Simulation summary

| compound | case | theory | remark | core-level C 1s binding-energy shift (relative to C bonded to N and 2 C in gaseous benzotriazole, 1.38, 1.40 and 1.41 Å from its heavy neighbours) [eV] |
|---|---|---|---|---|
| (101) face of alpha-cristobalite SiO2 carrying 4.9 hydroxyls per square nanometre as single silanols | C atom (in a molecule with no bond to the surface; bonded to N and 2 C; C-N 1.37 Å, C-C 1.40 to 1.41 Å) of intact adsorbed benzotriazole, areal coverage of 0.61 per square nanometer | HSE06 ΔSCF on r2SCAN+rVV10 geometries | not checked against measurements | 0.18 |